Simulation summary

crystal & system & method & remark & average Bader charge per Sc atom [e] & average Bader charge per Zr atom [e] & average Bader charge per O atom [e] & average Bader charge per Cl atom [e] \\
\hline
tetragonal (P42/nmc) ZrO2 with Sc on 6.25% of the cation sites and Cl on 3.12% of the anion sites & stress-free, one quasi-random Zr30Sc2O62Cl2 cell & r2SCAN+rVV10 & the tetragonal cell is distorted, and is tetragonal only on average & 2.08 & 2.69 & -1.34 & -0.69 \\